Q: What does HSEsol give for a neutral vacant Pd site (Va_Pd) (next to 9 Pd and 3 Zn) in Pd₅Zn [P6̄2m] (cell size N_atoms = 36)?
A: The mean density of states in a window of roughly ±0.4 eV centred on E_F is 0.825 states/eV per atom.

Q: What does GGA-PBEsol give for Ni substituting for Pt (next to 6 Pt and 6 Rh) in Rh3Pt5 [I4/mmm] (1 in 20)?
A: The mean density of states in a window of roughly ±0.4 eV centred on E_F is 1.575 states/eV per atom, the spin polarisation near the Fermi level is -1.47 % and the largest atomic spin magnetic moment is 0.545 μ_B.

Q: What does MS1 give for a neutral vacant Mo site (Va_Mo) (site 1 of 7) in Ti₃Mo₁₃ [Amm2] (cell size N_atoms = 32)?
A: The mean density of states in a window of roughly ±0.4 eV centred on E_F is 0.725 states/eV per atom.

Task: estimate the GGA-PBEsol result for Ni₅Pt₃Sn₈ [C2/m].
Answer: mean density of states in a window of roughly ±0.4 eV centred on E_F 0.421 states/eV per atom, highest Γ-point phonon frequency of the simulation cell 252.9 cm-1 and PtSn–NiSn mixing energy (P63/mmc endmembers as reference) -2.054 meV/atom

Q: What does DFT-LDA give for Ca₂Ni₄AlGa₃ [C222]?
A: The mean density of states in a window of roughly ±0.4 eV centred on E_F is 0.587 states/eV per atom.

Task: estimate the r2SCAN meta-GGA result for a neutral V vacancy in VMoC [P3m1] (27-atom cell).
Answer: mean density of states in a window of roughly ±0.4 eV centred on E_F 0.548 states/eV per atom

Q: What does HSE06 hybrid DFT give for Sc₉In₃O₂ [P3̄m1]?
A: The mean density of states in a window of roughly ±0.4 eV centred on E_F is 0.748 states/eV per atom.

Q: What does HISS give for La₆SnBi [P4/mmm]?
A: The mean density of states in a window of roughly ±0.4 eV centred on E_F is 1.019 states/eV per atom.

Task: estimate the r2SCAN+SOC result for Sc₃HfAl₈ [P3m1].
Answer: mean density of states in a window of roughly ±0.4 eV centred on E_F 0.479 states/eV per atom

Task: estimate the r2SCAN+D3(BJ) result for Ta₂PdSe₆ [C2/m].
Answer: mean density of states in a window of roughly ±0.4 eV centred on E_F 0.151 states/eV per atom

Task: estimate the HSE12s result for neutral Ti on the Nb site (Ti_Nb) in Ti₃Nb₂Al₂C₃ [R3̄m] (cell size N_atoms = 40).
Answer: mean density of states in a window of roughly ±0.4 eV centred on E_F 0.288 states/eV per atom

Q: What does r2SCAN+rVV10 give for VNiSi [P3m1]?
A: The mean density of states in a window of roughly ±0.4 eV centred on E_F is 0.565 states/eV per atom, the spin polarisation near the Fermi level is 3.83 % and the largest atomic spin magnetic moment is 0.955 μ_B.

Task: estimate the GGA-PBEsol result for H substituting for O (site 1 of 2) in 9R-BaRuO3 [R-3m] (1 in 18).
Answer: mean density of states in a window of roughly ±0.4 eV centred on E_F 0.563 states/eV per atom

Task: estimate the r2SCAN meta-GGA result for Sc-site Mg (Mg_Sc) (next to 12 Al, 3 La and 1 Sc) in LaSc₃Al₈ [Cm] (1 of 9 replaced).
Answer: mean density of states in a window of roughly ±0.4 eV centred on E_F 0.524 states/eV per atom

Task: estimate the r2SCAN meta-GGA result for ScZrBi [I4/mmm].
Answer: mean density of states in a window of roughly ±0.4 eV centred on E_F 0.923 states/eV per atom

Task: estimate the mBEEF result for Ir-site In (In_Ir) in Sc₂IrAg [P4/mmm] (1 of 8 replaced).
Answer: mean density of states in a window of roughly ±0.4 eV centred on E_F 0.588 states/eV per atom